Calculated properties

According to r²SCAN, AlCo$_{5}$Sc$_{2}$B$_{2}$ (P4/mbm, no. 127) has an average volume per atom of 11 Å³ per atom.

According to r2SCAN+rVV10, AlMnCu$_{2}$Te$_{4}$ (I-42m, no. 121) has an average volume per atom of 27 Å³ per atom.

At the r²SCAN level, In$_{4}$AgPt$_{3}$Sr$_{2}$ (P-4m2, no. 115) shows an average volume per atom of 24 Å³ per atom.

At the r²SCAN level, InNi$_{6}$Lu$_{13}$ (R-3m, no. 166) shows an average volume per atom of 22 Å³ per atom.